Q: What does LAK give for NiRu (R-3m) (+2% biaxial strain in the (0001) plane)?
A: The density of states within about 0.2 eV of the Fermi level is 1.210 states/eV per atom, the mean Fermi velocity is 4.103 10⁵ m/s, the energy relative to the unstrained cell is 15.91 meV/atom and the mean in-plane stress, positive in tension is 9.260 GPa.

Q: What does PBEsol give for Ba2GeS6V (P-3m1)?
A: The density of states within about 0.2 eV of the Fermi level is 0.361 states/eV per atom, the spin polarisation near the Fermi level is 97.63 % and the largest spin moment on one atom is 1.004 μB.